Computed values

compound & space group & theory & calculated bandgap [eV] \\
\hline
CdZnO2 & I-42d & HSE06 & 1.4 \\